First-principles data

jadeite (NaAlSi2O6) [C2/c] | r2SCAN | electronic contribution to the dielectric constant from r2SCAN: 2.73